gaseous Cl2O, name: dichlorine monoxide / binary-encounter-Bethe (BEB) theory on G0W0 levels//ωB97X-D3(BJ) (remark: this method missed its lab check) / maximum total ionisation cross section by electron impact 8.08 Å²
gaseous Zn(GeH3)Cl, name: chloro(germyl)zinc / binary-encounter-Bethe (BEB) theory on G0W0 levels//ωB97X-D3(BJ) (remark: this method missed its lab check) / maximum total ionisation cross section by electron impact 11.2 Å²